An ordered monolayer of the phosphonic acid C11H25O3P (R-PO(OH)2 → RPO3H* + H*, R = undecyl, H* on a surface anion) on bare α-Al2O3(0001) was studied in r2SCAN+rVV10 on rev-vdW-DF2 geometries (remark: not checked against measurements; a small difference, which magnifies errors; at one density or more, protons moved, so the layer isn't quite the equation's product; at one density or more, includes a rearrangement of the surface), where its ΔE per added molecule (2.56 → 3.41 molecules/nm², ΔE < 0 favorable) equals -2.3 eV and its ΔE per added molecule (3.41 → 5.11 molecules/nm², ΔE < 0 favorable) equals -4.5 eV.

Within RPBE//r2SCAN+rVV10, an inhibitor layer of acetic acid (bound by AcOH → C2H3O2* + ½ H2) on clean (111) surface of copper (1.48 nm² cell) (remark: r2SCAN+rVV10 missed its lab check on layers' densities and losses) is found to have an incremental reaction energy per molecule from 0 to 0.7 molecules per nm² of 0.19 eV, an incremental reaction energy per molecule from 0.7 to 1.3 molecules per nm² of 0.25 eV, an incremental reaction energy per molecule from 1.3 to 2 molecules per nm² of 0.33 eV, an incremental reaction energy per molecule from 2 to 2.7 molecules per nm² of 0.27 eV, an incremental reaction energy per molecule from 2.7 to 4 molecules per nm² of 0.38 eV and an incremental reaction energy per molecule from 4 to 4.7 molecules per nm² of 0.43 eV.

An ordered monolayer of the phosphonic acid C2H7O3P (R-PO(OH)2 → RPO3H* + ½ H2, R = ethyl) on pristine (110) facet of W was studied in optB88-vdW on rev-vdW-DF2 geometries (remark: not checked against measurements; a small difference, which magnifies errors), where its ΔE per added molecule (3.54 → 4.04 molecules/nm², ΔE < 0 favorable) equals -2.8 eV and its ΔE per added molecule (4.04 → 4.72 molecules/nm², ΔE < 0 favorable) equals -3.9 eV.

Within optB88-vdW//r2SCAN+rVV10, an inhibitor layer of chlorotrimethylsilane (bound by SiMe3Cl + H* → SiC3H9* + HCl) on amorphous SiO2 with 4.1 OH per nm² (1.45 nm² cell) (remark: r2SCAN+rVV10 missed its lab check on layers' densities and losses; one patch of a glass that a learned potential made; the slab has a lower form; this layer may not form) is found to have an incremental reaction energy per molecule from 0 to 0.7 molecules per nm² of -0.46 eV, an incremental reaction energy per molecule from 0.7 to 1.4 molecules per nm² of -0.47 eV, an incremental reaction energy per molecule from 1.4 to 2.1 molecules per nm² of -0.33 eV, an incremental reaction energy per molecule from 2.1 to 2.8 molecules per nm² of -0.07 eV and an incremental reaction energy per molecule from 2.8 to 3.4 molecules per nm² of 0.14 eV.

An inhibitor layer of ethanol (bound by EtOH + OH* → C2H5O* + H2O) on a-HfO2 slab with 6.7 surface OH per nm² (1.19 nm² cell) was studied in rev-vdW-DF2//r2SCAN+rVV10 (remark: r2SCAN+rVV10 missed its lab check on layers' densities and losses; one patch of a glass that a learned potential made), where its incremental reaction energy per molecule from 5 to 5.9 molecules per nm² equals 0.09 eV and its incremental reaction energy per molecule from 5.9 to 6.7 molecules per nm² equals 1.02 eV.

An inhibitor layer of benzenethiol (bound by PhSH → C6H5S* + ½ H2) on bare TiN(100) surface (1.78 nm² cell) was studied in RPBE//r2SCAN+rVV10 (remark: r2SCAN+rVV10 missed its lab check on layers' densities and losses), where its incremental reaction energy per molecule from 0 to 0.6 molecules per nm² equals -0.44 eV, its incremental reaction energy per molecule from 0.6 to 1.1 molecules per nm² equals -0.33 eV, its incremental reaction energy per molecule from 1.1 to 1.7 molecules per nm² equals -0.33 eV, its incremental reaction energy per molecule from 1.7 to 2.2 molecules per nm² equals -0.37 eV, its incremental reaction energy per molecule from 2.2 to 2.8 molecules per nm² equals 0.25 eV and its incremental reaction energy per molecule from 2.8 to 3.4 molecules per nm² equals -0.15 eV.